Computed values

MgO (100) surface, no adsorbates, reaction Mg(SCH3)* + CH3SH(g) → Mg(SCH3)2* + H* (on O) at a top Mg atom (originally bonded to 5 O), simulation cell with a 1.41 nm² cross-section parallel to the surface / ωB97M-V//r²SCAN+rVV10 (remark: not checked against measurements; a state may be metastable) / ΔE of ligand uptake -0.19 eV